gas-phase dissociative ionization e⁻ + AlBr3(NHMe2) → AlBr2(NHMe2)⁺ + Br + 2 e⁻; CCSD(T)//ωB97X-D3(BJ) (remark: not checked against measurements); thermochemical threshold E_th(0 K): 10.42 eV
the reactant complex of the gas-phase protolysis Rh(acac)(cod) + CH3OH → Rh(CH3O)(cod) + Hacac, singlet; Hacac: acetylacetone (enol), acac: acetylacetonate, cod: 1,5-cyclooctadiene; ωB97X-D3(BJ); r_H–O (bond formed during the reaction): 1.95 Å; Mayer bond order of the H–O bond formed in the reaction: 0.04
gaseous iodoethane (EtI), C atom (bonded to 3 H and C), isolated molecule; r2SCAN+rVV10; r(C-H): 1.09 Å; length of the C–C bond: 1.51 Å
SiN on Al-terminated RuAl(100); rev-vdW-DF2; net atoms-in-molecules (AIM) charge of the adsorbate: -2.19 e; work function change upon adsorption at one adsorbate per 1.07 nm²: 0.50 eV; highest-frequency harmonic mode of the adsorbate: 759 cm-1
F-covered amorphous SiO2 (4.1 F atoms/nm²), reaction Si* + F* + CH3OH(g) → Si(OCH3)* + HF(g) at a top Si atom (originally bonded to 3 O and 1 F), 1.45 nm² cell; r2SCAN+rVV10 (remark: not checked against measurements; one patch of a glass that a learned potential made); energy of reaction for ligand uptake: 0.32 eV
GaN (11-20) surface, otherwise clean, reaction H2(g) + Cl* → H* + HCl(g) (exchange with a surface group; the molecule's H atom bonds to the surface group's Cl atom, and the rest of the molecule stays on the surface) at a surface Ga atom, a neighbouring N bears H, 1.14 nm² cell; HSE06-D3(BJ)//r2SCAN+rVV10 (remark: not checked against measurements); adsorption energy prior to reaction, negative for binding: -0.21 eV; ΔE_rxn from the separated reactants to the separated products: 1.20 eV; energy change from separated reactants to products still adsorbed on the surface: 0.47 eV; energy needed to release the adsorbed product into the gas phase: 0.73 eV
gaseous MoOF, name: fluorooxomolybdenum; ωB97M-V//ωB97X-D3(BJ); contribution of molybdenum 5s atomic orbitals to the molecular orbital holding the excess electron in the relaxed anion: 65 %; contribution of molybdenum 4d atomic orbitals to the molecular orbital holding the excess electron in the relaxed anion: 27 %; contribution of oxygen 2p atomic orbitals to the molecular orbital holding the excess electron in the relaxed anion: 4 %; r_rms of the extra electron's orbital in the relaxed anion: 2.1 Å
Rh_6 cluster on the clean TaC(100) surface, unreacted with the surface; RPBE (remark: the same calculation in r2SCAN+rVV10 missed its lab check; a larger cell may hold a lower, longer shape); energy of the heaped or upright form less the flat-lying form: 0.16 eV
t-phase ZrO2 (space group P42/nmc) with 9.38 cation% Ge, stress-free, one quasi-random Zr29Ge3O64 cell; hybrid DFT (HSE06) (remark: not checked against measurements); theoretical bandgap energy (counting any defect levels): 5.8 eV
amorphous-phase Si4O5N2, reaction Si-N + NH3 → Si-NH2 + H-N of one molecule with one Si-N bond, at one 1.81 Å bond picked for a low transition state, with the attacked Si bonded to 2 O and 2 N, and the leaving N to 3 Si at angles of 86° and 150° to the bond, with the molecule beside it, before it reacts; r2SCAN+rVV10 (remark: a learned potential made the glass; other bonds change too); separation between the Si under attack and the departing N: 1.80 Å; distance of the molecule's nitrogen atom from the attacked silicon atom: 5.07 Å; distance between the attacking molecule's nitrogen and the transferring hydrogen: 1.02 Å; distance of the transferred hydrogen atom from the leaving nitrogen atom: 5.46 Å
AlN(0001), with NH2 on three in four of the top Al atoms and NH3 on the rest, reaction N-H* + MoOF4 → N-MoOF3* + HF, 1.00 nm² cell; r2SCAN+rVV10 (remark: this method missed its lab check on barriers; an unconfirmed saddle; other bonds change too; the polar slab has an unscreened field; the saddle may be that of another motion); ΔE_TS (vs. separated reactants): -0.42 eV
β-Si3N4(0001) (surface groups per nm²: 6.0 Si-H, 6.0 NH), reaction aniline → NHPh* + H* (by N-H scission, opening one of the surface's Si-N bonds), 1.50 nm² cell; HSE06-D3(BJ)//r2SCAN+rVV10 (remark: r2SCAN+rVV10 missed its lab check on barriers); energy barrier with respect to the adsorbed state: 2.02 eV; ΔE_TS (vs. separated reactants): 1.27 eV
gas-phase ion-pair formation e⁻ + Si(vinyl)F3 → Si(vinyl)F2⁺ + F⁻ + e⁻; B2GP-PLYP-D3(BJ)//ωB97X-D3(BJ) (remark: not checked against measurements); thermochemical threshold E_th(0 K): 11.01 eV
(Mg, Ta)-codoped w-AlN with Mg on 16.7% and Ta on 8.33% of cation sites, (0001) film at +3% biaxial strain, one quasi-random Al36Mg8Ta4N48 cell; r2SCAN+rVV10; V/N_cation: 22.70 Å3; ratio of lattice constants c/a: 1.492; mean wurtzite u value: 0.3968; mean in-plane stress (tensile positive): 10.0 GPa
the gas-phase dissociative electron attachment e⁻ + ZrFCl → ZrF + Cl⁻; PBE0-D3(BJ)//ωB97X-D3(BJ) (remark: not checked against measurements; a ground state's spin is unsure); thermochemical threshold E_th(0 K): 1.87 eV
gaseous MoH2Cl3, name: trichlorodihydridomolybdenum; ωB97M-V without VV10//ωB97X-D3(BJ); electric dipole moment: 0.68 D